{"formula": "polar orthorhombic (Pca21) HfO2 with V on 12.5% of the cation sites and compensating vacancies on 3.12% of the cation sites", "case": "stress-free, one quasi-random Hf27V4O64 cell", "xc": "r2SCAN", "remark": "not checked against measurements", "lattice parameter a [Å]": 5.305, "unit-cell dimension along the b axis [Å]": 4.984, "unit-cell edge c [Å]": 5.063}
{"formula": "TiO2:Ce (rutile, 2 Ce_Ti in 8 f.u.)", "case": "one quasi-random cell, stress-free, space group P1, the ideal rutile cell's axes a ≤ b", "xc": "LDA", "remark": "not checked against measurements; the rutile cell is partly reconstructed", "lattice parameter a [Å]": 4.577, "length of lattice vector b [Å]": 4.718, "cell parameter along the c axis [Å]": 3.080, "cell volume per formula unit [Å³]": 33.25, "max. cell-angle deviation from 90° [degrees]": 1.2}
{"formula": "polar orthorhombic (Pca21) ZrO2 with Er on 6.25% of the cation sites and compensating vacancies on 1.56% of the O sites", "case": "stress-free, one quasi-random Zr30Er2O63 cell", "xc": "PBEsol", "remark": "not checked against measurements", "lattice parameter a [Å]": 5.265, "unit-cell dimension along the b axis [Å]": 5.064, "unit-cell edge c [Å]": 5.097}
{"formula": "wurtzite Al0.67Sc0.33N with Lu on 4.17% of the cation sites", "case": "stress-free, one quasi-random Al30Sc16Lu2N48 cell", "xc": "PBEsol", "remark": "not checked against measurements", "lattice parameter a [Å]": 3.299, "unit-cell edge c [Å]": 4.967}
{"formula": "Mg+Hf co-substituted rocksalt GaN (cation-site fractions: 12.5% Mg, 12.5% Hf)", "case": "stress-free, one quasi-random Ga36Mg6Hf6N48 cell", "xc": "r2SCAN", "remark": "not checked against measurements", "lattice parameter a [Å]": 4.289}
{"formula": "polar orthorhombic (Pca21) HfO2 with Se on 6.25% of the anion sites", "case": "stress-free, Hf32O60Se4 cell", "xc": "PBEsol", "remark": "not checked against measurements", "lattice parameter a [Å]": 5.291, "unit-cell dimension along the b axis [Å]": 5.121, "unit-cell edge c [Å]": 5.104}
{"formula": "h-BN-like AlN with 16.7% La substitution on the cation sublattice, layers constrained to be planar", "case": "stress-free, one quasi-random Al40La8N48 cell", "xc": "PBEsol", "remark": "not checked against measurements", "lattice parameter a [Å]": 3.463, "unit-cell edge c [Å]": 4.440}
{"formula": "polar orthorhombic (Pca21) Hf0.5Zr0.5O2 with Mg on 3.12% of the cation sites and W on 3.12% of the cation sites", "case": "stress-free, one quasi-random Hf15Zr15MgWO64 cell", "xc": "HSE06", "remark": "not checked against measurements", "lattice parameter a [Å]": 5.256, "unit-cell dimension along the b axis [Å]": 5.037, "unit-cell edge c [Å]": 5.068}
{"formula": "h-BN-like GaN with 16.7% Lu substitution on the cation sublattice, layers constrained to be planar", "case": "clamped to the wurtzite phase's (0001) plane at 0% biaxial strain, one quasi-random Ga40Lu8N48 cell", "xc": "LDA", "remark": "not checked against measurements", "lattice parameter a [Å]": 3.238, "unit-cell edge c [Å]": 4.987}
{"formula": "h-BN-like Al0.75Sc0.25N with 16.7% Y substitution on the cation sublattice, layers constrained to be planar", "case": "clamped to the wurtzite phase's (0001) plane at -2% biaxial strain, one quasi-random Al28Sc12Y8N48 cell", "xc": "PBEsol", "remark": "not checked against measurements", "lattice parameter a [Å]": 3.291, "unit-cell edge c [Å]": 4.638}
{"formula": "(Be, F) co-doped rutile TiO2 with 1 Be replacing Ti and 2 F replacing O in 16 formula units", "case": "lowest arrangement found, stress-free, space group P1, the ideal rutile cell's axes a ≤ b", "xc": "r2SCAN+rVV10", "remark": "not checked against measurements; the rutile cell is partly reconstructed; the rutile cell can't hold a distortion that may lower it", "lattice parameter a [Å]": 4.576, "length of lattice vector b [Å]": 4.624, "cell parameter along the c axis [Å]": 2.945, "cell volume per formula unit [Å³]": 31.16, "max. cell-angle deviation from 90° [degrees]": 0.1}
{"formula": "hcp osmium", "xc": "RPBE", "lattice parameter a [Å]": 2.764, "unit-cell edge length c [Å]": 4.360, "measured": "a = 2.73 Å (hexagonal)"}
{"formula": "wurtzite AlN with Lu on 8.33% of the cation sites", "case": "(0001) film at +1% biaxial strain, one quasi-random Al44Lu4N48 cell", "xc": "r2SCAN+rVV10", "remark": "not checked against measurements", "lattice parameter a [Å]": 3.188, "unit-cell edge c [Å]": 4.973}
{"formula": "Sn2Au2Sr", "sg": "P4/nmm, tetragonal", "xc": "r2SCAN", "lattice parameter a [Å]": 4.717, "unit-cell edge length c [Å]": 11.311}
{"formula": "polar orthorhombic (Pca21) ZrO2 with Y on 12.5% of the cation sites and compensating vacancies on 3.12% of the O sites", "case": "stress-free, one quasi-random Zr28Y4O62 cell", "xc": "LDA", "remark": "a more distorted form of the stress-free polar phase is lower", "lattice parameter a [Å]": 5.220, "unit-cell dimension along the b axis [Å]": 5.056, "unit-cell edge c [Å]": 5.101}
{"formula": "vacancy-compensated Er-doped Pca2₁ HfO2, Er on 6.25% of cation sites and vacancies on 1.56% of O sites", "case": "stress-free, one quasi-random Hf30Er2O63 cell", "xc": "LDA", "remark": "not checked against measurements", "lattice parameter a [Å]": 5.193, "unit-cell dimension along the b axis [Å]": 4.991, "unit-cell edge c [Å]": 5.024}
{"formula": "zinc blende phase of Al0.83Sc0.17N with 4.17% of the cations and 4.17% of the N atoms removed to form compensating vacancies", "case": "stress-free, one quasi-random Al38Sc8N46 cell", "xc": "LDA", "lattice parameter a [Å]": 4.428}
{"formula": "sphalerite-structure Al0.83Sc0.17N:Y (12.5 at.% of cations)", "case": "stress-free, one quasi-random Al34Sc8Y6N48 cell", "xc": "LDA", "remark": "not checked against measurements", "lattice parameter a [Å]": 4.522}
{"formula": "(Be, H) co-doped rutile TiO2 (1 Ti-site Be and 2 interstitial H in 16 f.u.)", "case": "lowest arrangement found, stress-free, space group P1, the ideal rutile cell's axes a ≤ b", "xc": "PBEsol", "remark": "not checked against measurements; the rutile cell is partly reconstructed; the rutile cell can't hold a distortion that may lower it", "lattice parameter a [Å]": 4.596, "length of lattice vector b [Å]": 4.651, "cell parameter along the c axis [Å]": 2.931, "cell volume per formula unit [Å³]": 31.33, "max. cell-angle deviation from 90° [degrees]": 0.2}
{"formula": "wurtzite GaN with Zn on 8.33% of the cation sites and Si on 8.33% of the cation sites", "case": "(0001) film at 0% biaxial strain, one quasi-random Ga40Zn4Si4N48 cell", "xc": "PBEsol", "remark": "not checked against measurements", "lattice parameter a [Å]": 3.168, "unit-cell edge c [Å]": 5.168}
{"formula": "CuBaSb", "sg": "P63/mmc, hexagonal", "xc": "r2SCAN", "remark": "without dispersion, so weakly bound layers or chains may lie too far apart", "lattice parameter a [Å]": 4.595, "unit-cell edge length c [Å]": 9.593, "measured": "a = 4.614, c = 9.412 Å (BeZrSi type)"}
{"formula": "periodic (111) heterostructure of alternating SrTiO3 and BaTiO3 perovskite layers", "case": "1 and 1 cation planes in turn, stress-free, space group R3m, pseudocubic axes a ≤ b ≤ c", "xc": "PBEsol", "remark": "not checked against measurements", "lattice parameter a [Å]": 3.943, "length of lattice vector b [Å]": 3.943, "cell parameter along the c axis [Å]": 3.943, "cell volume per formula unit [Å³]": 61.29, "average cation–anion–cation bond angle between linked octahedra [degrees]": 173.8, "max. cell-angle deviation from 90° [degrees]": 0.1}
{"formula": "vacancy-compensated Sr-doped Pca2₁ HfO2, Sr on 3.12% of cation sites and vacancies on 1.56% of O sites", "case": "(111) film at +1% biaxial strain, one quasi-random Hf31SrO63 cell", "xc": "PBEsol", "remark": "not checked against measurements", "lattice parameter a [Å]": 5.262, "unit-cell dimension along the b axis [Å]": 5.044, "unit-cell edge c [Å]": 5.081}
{"formula": "layered hexagonal (held flat) AlN with Y on 8.33% of the cation sites, with the dopants confined to every second basal plane", "case": "stress-free, Al44Y4N48 cell", "xc": "PBEsol", "remark": "not checked against measurements", "lattice parameter a [Å]": 3.353, "unit-cell edge c [Å]": 4.271}